DFT results

According to DFT-HSE06, La$_2$Ni$_3$Sb$_4$Zn (space group P$\bar{4}$m2, tetragonal) (-1% strain applied along the [110] axis) (remark: doubtful: the average over energy may be far from the value at the Fermi level itself, and can even change the other way) has a density of states within about 0.2 eV of the Fermi energy of 0.260 states/eV per atom.

According to DFT-r2SCAN, cubic Laves phase CaNi$_2$ has a density of states within about 0.2 eV of the Fermi energy of 0.882 states/eV per atom, an isotropic shear modulus μ (Hill approximation) of 44.52 GPa, an E$_{VRH}$ of 116.6 GPa, a single-crystal elastic constant C11 of 150.8 GPa, a single-crystal elastic constant C12 of 77.92 GPa and a single-crystal elastic constant C44 of 50.90 GPa.

According to WC, AsLaPt$_5$ (space group P4/mmm, tetragonal) has a density of states within about 0.2 eV of the Fermi energy of 0.375 states/eV per atom.

At the SCAN level, MoS$_2$Te$_2$Zr (space group P$\bar{6}$m2, hexagonal) shows a density of states within about 0.2 eV of the Fermi energy of 0.576 states/eV per atom.